* Ba3La4O9 (space group R3), Lu on the La site (site 4 of 4), 1 of 8 replaced: r2SCAN+SOC theoretical largest Eg near the Fermi energy 3.239 eV, theoretical energy gap between occupied and unoccupied states 3.239 eV
* LiBaAs (space group P-6m2), Sr on the Ba site, 1 of 8 replaced: HSE06 theoretical largest Eg near the Fermi energy 1.242 eV, theoretical energy gap between occupied and unoccupied states 1.242 eV
* MgPb2Se3 (space group P-3m1): optB86b-vdW theoretical largest Eg near the Fermi energy 0.252 eV, theoretical energy gap between occupied and unoccupied states 0.252 eV
* In8P6AsSb (space group Pm), neutral As interstitial, 32-atom cell: HSE06 theoretical largest Eg near the Fermi energy 0.206 eV, theoretical energy gap between occupied and unoccupied states 0.000 eV